At the DFT (r2SCAN) level, Zr4CN3 (Pm-3m) shows a rigidity modulus of 171 GPa and an elastic modulus of 420 GPa.